LAK on r2SCAN geometries gives an O atom (neighbours Ga at 1.90 Å (which has 4 O), Zn at 1.96 Å (5 O), In at 2.07 Å (4 O); 2.66 Å from the defect) at an O vacancy (charge 0; the missing O was bonded to 4 In; nearest metals In at 2.0 Å, In at 2.1 Å, In at 2.5 Å, In at 2.5 Å and Ga at 3.5 Å) in a-InGaZnO4 at a low density of 5.53 g/cm³ (remark: such values missed their lab check; a learned potential made the glass) a quadrupole coupling C_Q of ¹⁷O of 3.88 MHz and a field-gradient asymmetry η of 0.50.